[transition-state theory on rev-vdW-DF2//r2SCAN+rVV10] H-terminated Si(111) except at the reaction site, reaction CH3* + H* → CH4(g) (recombinative desorption) at two neighbouring top atoms (Ge-CH3 and Ge-H), 1.15 nm² supercell (remark: r2SCAN+rVV10 missed its lab check on barriers; a state with two lone dangling bonds may have a lower, spin-polarized form): log10 of k in 1/s for the activated step at a temperature of 400 °C = -3.8, log10 of k in 1/s for the activated step at a temperature of 600 °C = 0.1, log10 of k in 1/s for the activated step at a temperature of 800 °C = 2.6, log10 of k in 1/s for the activated step at a temperature of 1000 °C = 4.3